Computed values

[LDA] TiBrCl in P4/nmm, no. 129, neutral Ti(Br), periodic cell with 24 atoms (remark: doubtful): total spin moment per cell = 15 Bohr magnetons, largest single-site spin moment (m_max) = 1.546 Bohr magnetons
[r²SCAN] MgZn3O4 in P3m1, no. 156, Se(O) (site 4 of 4), on 1 of 16 sublattice sites: lattice parameter a = 3.289 Å, c-axis lattice parameter = 10.55 Å, average distance from the impurity site to the 4 nearest atoms = 2.339 Å, relative change in volume per atom = 4.691 %
[Stillinger-Weber (force field)] Zn5S3SeTe in Imm2, no. 44 (remark: without LO-TO splitting): highest phonon wavenumber at q = 0 (without LO–TO splitting) = 446 cm⁻¹
[HSE06@PBE] BaAg2S2(11-20) surface in P-3m1, no. 164, 8.8 Å slab: CBM depth below vacuum = 2.78 eV